First-principles data

Calculations on the reaction Mo(PhEt)2(g) + 32 N2O(g) → Mo(s) + 16 CO2(g) + 10 H2(g) + 32 N2(g) (PhEt: ethylbenzene) with ωB97M-V with measured sublimation enthalpies (remark: this method missed its lab check) yield an enthalpy change of the reaction at 298 K of -95.71 eV.